- substitutional Cu on W sites at the WSi₂(110)/TaN(0001) interface (tetragonal WSi₂, Ta-terminated WC-type TaN), substituting on the most open W site, one solute atom per 0.71 nm², matched at 4:9 surface cells, rotated by 0.2°, TaN strained by 3.1% and 2.3%: r²SCAN (remark: not checked against measurements; an idealized interface, with no sites tried inside the TaN) bulk-to-segregation-site energy difference for the solute, substitutional in bulk WSi₂ as reference (negative = exothermic segregation) -2.44 eV